Formula  Symmetry  System  Theory  Result
PdCu7  No. 25  -  GFN1-xTB (tight binding)  G_VRH 22.20 GPa; Hill-averaged Young's modulus 61.12 GPa
B5P3As2  No. 160  under biaxial strain of +1% in the (0001) plane  r²SCAN  out-of-plane strain ε_⊥ for the (0001) orientation -0.179 %